First-principles data

Compound, Symmetry, Case, Method, Result
ordered Hg0.8Zn0.2Se, R3m, "Ga substitutional on Hg (Ga_Hg) (site 1 of 4), dopant: Ga, 25%", GGA-PBEsol, unit-cell parameter a 4.266 Å; lattice constant c 51.68 Å; average of the 4 shortest interatomic distances from the doping site 2.534 Å; relative change in volume per atom -1.795 %
t-tellurium, -, -, PBE+D3, calculated E_gap (HOMO-LUMO) 0.085 eV